DFT results

Task: estimate the rev-vdW-DF2 result for the band of the Si-H stretch of SiH bonded to three Si (2 modes per cell) at the reacting site after the step Cl* + H* → HCl(g) (at two bonded surface atoms (Si-Cl and Si-H)) on otherwise H-terminated Si(110) (slab model with a cell area of 1.3 nm²) (remark: the product may have lower forms).
Answer: harmonic wavenumber (intensity-weighted mean) 2066 cm-1

Q: What does RPBE at r2SCAN's lattice give for a pair made of a N interstitial defect and a N interstitial defect (N(i)–N(i)) in baddeleyite-type HfO2 (charge +4, Ci symmetry, local vibrational mode: the highest of 5, shared by the defect's N and N) (remark: its lab check passed, but had no case like this)?
A: The harmonic wavenumber is 996 cm-1.

Task: estimate the DFT-PBEsol result for the band of the O-H stretch of OH bonded to Si (2 modes per cell) at the reacting site before the step O-H* + SiCl4 → O-SiCl3* + HCl on amorphous SiO2 with 4.1 OH per nm² (1.5 nm² cell) (remark: such values missed their lab check in r2SCAN+rVV10; one small patch, and a learned potential made the glass).
Answer: harmonic wavenumber (intensity-weighted mean) 3742 cm-1

Q: What does DFT (r2SCAN) give for a pair made of a C dopant on a Si site and an O interstitial defect (C(Si)–O(i)) in beta-Si3N4 in P63/m (charge -2, C1 symmetry, local vibrational mode: the highest of 2 found about its light atoms, shared by the defect's O and C) (remark: further local modes may be missing)?
A: The harmonic wavenumber is 1648 cm-1, the harmonic wavenumber (¹³C in place of ¹²C at the defect's C) is 1609 cm-1 and the harmonic wavenumber (¹⁸O in place of ¹⁶O at the defect's O) is 1614 cm-1.

Task: estimate the DFT-PBEsol result for the band of the bend of OH bonded to two Al (the highest in wavenumber of 3 such; 8 modes per cell) at the reacting site before the step O-H* + MoOCl4 → O-MoOCl3* + HCl on hydroxylated α-Al2O3(0001) with a bridging OH density of 15.3 nm⁻² (slab model with a cell area of 1.4 nm²) (remark: such values missed their lab check in r2SCAN+rVV10; less sure, as it couples to atoms that were held).
Answer: harmonic wavenumber (intensity-weighted mean) 897 cm-1